Computed values

Compound & Space group & System & Theory & G0W0 electron density-of-states effective mass [m_0] \\
\hline
monoclinic Ag2HgSiTeS3 & #8 & - & G0W0 from r2SCAN, with spin-orbit coupling where it matters, at 300 K & 0.20 \\
wolframite-type ScTaO4 & P2/c & - & G0W0 from r2SCAN, with spin-orbit coupling where it matters, at 300 K & 4.86 \\
chalcopyrite BeSnAs2 & #122 & - & G0W0 from r2SCAN, with spin-orbit coupling where it matters, at 300 K & 0.67 \\
tetragonal ordered CdTe0.25Se0.75 & #121 & start: r²SCAN, carriers: electrons & G0W0 from r2SCAN, with spin-orbit coupling where it matters, at 300 K & 0.11 \\
orthorhombic SnTe & #62 & - & G0W0 from r2SCAN, with spin-orbit coupling where it matters, at 300 K & 0.69 \\